{"formula": "(20-21) β-Al9Mn3Si surface", "xc": "r²SCAN", "surface energy σ [J m⁻²]": 1.49}
{"formula": "(2 1 0) Cd4HgTe5 surface", "sg": "I-4", "xc": "r2SCAN+rVV10", "surface energy σ [J m⁻²]": 0.35}
{"formula": "(1 0 0) GeZr3 surface", "sg": "P42/n", "xc": "r2SCAN+rVV10", "surface energy σ [J m⁻²]": 2.08}
{"formula": "(0 1 1) Nb2O12Y5 surface", "sg": "P-1", "xc": "r²SCAN", "remark": "may be polar", "surface energy σ [J m⁻²]": 1.32}
{"formula": "(11-22) Mn3Nb2Re surface", "sg": "P63/mmc", "xc": "r²SCAN", "surface energy σ [J m⁻²]": 2.52}
{"formula": "(10-11) BiZr surface", "sg": "P63/mmc", "xc": "r²SCAN", "surface energy σ [J m⁻²]": 0.80}
{"formula": "(2 0 1) HgPd5Sb surface", "sg": "P4/mmm", "xc": "r²SCAN", "surface energy σ [J m⁻²]": 1.27}
{"formula": "(1 0 1) CN4Sr4 surface", "sg": "Pnma", "xc": "r²SCAN", "surface energy σ [J m⁻²]": 0.71}
{"formula": "MnAl6Si2", "sg": "P-62m", "case": "(11-21) surface", "xc": "r²SCAN", "surface energy σ [J m⁻²]": 1.06}
{"formula": "(0 0 1) AsCu2O7V surface", "sg": "Cm", "xc": "r2SCAN+U+rVV10", "remark": "may be polar", "surface energy σ [J m⁻²]": 0.85}
{"formula": "SiCH4Br", "sg": "Pbca", "case": "(100) surface", "xc": "r²SCAN", "surface energy σ [J m⁻²]": 0.03}
{"formula": "(0001) BCaNi4 surface", "sg": "P6/mmm", "case": "ISPIN = 1", "xc": "PBEsol", "surface energy σ [J m⁻²]": 1.97}
{"formula": "CoSc8Al7F48", "sg": "R-3", "case": "(101) surface", "xc": "r²SCAN", "surface energy σ [J m⁻²]": 0.78}
{"formula": "(11-23) BrClPt surface", "sg": "R-3m", "xc": "r2SCAN+rVV10", "surface energy σ [J m⁻²]": 0.16}
{"formula": "(1 1 -1) Al4W surface", "sg": "Cm", "xc": "r²SCAN", "surface energy σ [J m⁻²]": 1.59}
{"formula": "(10-10) B3Os2 surface", "sg": "P63/mmc", "xc": "r²SCAN", "surface energy σ [J m⁻²]": 2.69}
{"formula": "(1 0 3) α-tungsten silicide surface", "xc": "r2SCAN+rVV10", "surface energy σ [J m⁻²]": 2.86}
{"formula": "(0 1 1) KSTl surface", "sg": "P21/m", "xc": "r2SCAN+rVV10", "surface energy σ [J m⁻²]": 0.27}
{"formula": "(0 1 1) Ag3CsNd2Te5 surface", "sg": "Cmcm", "xc": "r2SCAN+rVV10", "surface energy σ [J m⁻²]": 0.45}
{"formula": "(10-12) Mg4O9Sb2 surface", "sg": "P-3c1", "xc": "r²SCAN", "surface energy σ [J m⁻²]": 1.36}
{"formula": "(10-11) Be3Ta2 surface", "sg": "P-3m1", "xc": "r²SCAN", "surface energy σ [J m⁻²]": 2.75}
{"formula": "(20-21) In2Pd3Sr surface", "sg": "P6/mmm", "xc": "r²SCAN", "surface energy σ [J m⁻²]": 1.03}
{"formula": "(1 3 0) Cd2LaPd surface", "sg": "Cmcm", "xc": "r²SCAN", "surface energy σ [J m⁻²]": 1.01}
{"formula": "(2 1 1) MnNa2Se2 surface", "sg": "Ibam", "xc": "r²SCAN", "surface energy σ [J m⁻²]": 0.42}